Simulation summary

Task: estimate the r²SCAN result for an ultrathin sheet of Ta7Se12 (tantalum selenide) in C2/m (number of layers: 1) (remark: doubtful: it includes the strain energy of another functional's geometry).
Answer: formation energy -0.88 eV per atom